Simulation summary

Task: estimate the r²SCAN result for a Ga atom (bonded to 4 O; 3.12 Å from the defect) at interstitial H (charge -1; as H on metal; nearest metals In at 1.9 Å, Ga at 2.0 Å, Zn at 2.6 Å, Ga at 3.1 Å and Zn at 3.4 Å) in amorphous InGaZnO4 (remark: not checked against measurements; a learned potential made the glass; usually not the lowest form at this charge; without the cell's charged background, about 0.2 eV higher per unit of positive charge; with the core hole its sign may differ).
Answer: initial-state Ga 1s core-level binding energy shift relative to the Ga average in the defect-free film -0.29 eV and initial-state Ga 1s core-level shift (CLS) from the same atom's binding energy in the pristine structure -0.08 eV